DFT results

At the r²SCAN level, B3 Co1 Cr1 (Cmcm, #63) shows a density of 6.20 g cm⁻³, a formation energy with respect to competing phases of 6 meV/atom, a cohesion energy of 5.65 eV/atom and a N(E_F) of 0.35 per eV per atom.

At the r2SCAN+DMFT at 600 K with no U on the anions level, Cr3 O6 V1 (R-3, #148) shows an E(α = 5 μm⁻¹) in DMFT (insulator) of 1.1 eV, a solar absorptance α_s of a 200 nm thick film (DMFT) of 76 %, an absorption coefficient at a wavelength of 633 nm from dynamical mean-field theory of 11.1 per μm and a R(633 nm) from DMFT of 23 %.

According to r2SCAN+rVV10, the (001) surface of TiP2O7 (Pc) has a surface energy σ of 0.8 J/m2.

According to AMSET without the carriers' screening of phonons (r2SCAN's bands fitted to HSE06's, with spin-orbit coupling), Hg1 Se2 (P3121, #152) (temperature: 600, bands: hse06, carriers: electrons, doping: 19) has an AMSET-calculated electron mobility μ_e at 600 K of 9 cm² V⁻¹ s⁻¹, an AMSET electron mobility along the second-best axis at 600 K of 9 cm² V⁻¹ s⁻¹, a ratio of POP to total scattering rate for electrons in the pristine crystal at T = 600 K of 94 %, a 1/τ_POP (electrons, pure crystal, 600 K) of 151.2 per ps, an electron mobility at n = 10¹⁹ cm⁻³ and 600 K (AMSET) of 8 cm² V⁻¹ s⁻¹ and an electrical conductivity σ calculated with AMSET for 10¹⁹ cm⁻³ electron doping at 600 K of 13 S/cm.